First-principles data

At the rev-vdW-DF2 level, the COH/Ru(10-11) adsorption system shows a net Bader charge on the adsorbate of -0.50 e, a work function change on adsorption (one adsorbate per 0.93 nm²) of -0.18 eV and a highest harmonic wavenumber of the adsorbate of 3541 cm-1.